{"formula": "CdB2GeO6", "sg": "R-3", "xc": "DFT (r2SCAN)", "cell parameter a [Å]": 4.695, "c [Å]": 15.23}
{"formula": "3C-silicon carbide", "sg": "F-43m", "case": "vanadium substituting for silicon, doped with 12.5% vanadium", "xc": "TPSSh", "theoretical largest Eg near the Fermi energy [eV]": 1.540, "theoretical E_gap (HOMO-LUMO) [eV]": 0.000, "total spin magnetic moment of the cell [Bohr magnetons]": 1, "maximum spin magnetic moment on a single atom [Bohr magnetons]": 0.970, "measured": "undoped SiC (3C, F-43m): band gap = 2.36 eV (approximate)"}
{"formula": "Hf5Rh4Cu", "sg": "P4/mmm", "case": "(110) slab, t_film = 6.9 Å", "xc": "HISS", "remark": "doubtful: it includes the strain energy of another functional's geometry", "γ_surf [J m⁻²]": 1.59}
{"formula": "La2Co2Si", "sg": "R-3m", "case": "neutral Vac_Si center, cell size N_atoms = 35", "xc": "r²SCAN+SOC", "average DOS within approximately ±0.4 eV of the Fermi level [states/eV per atom]": 0.991}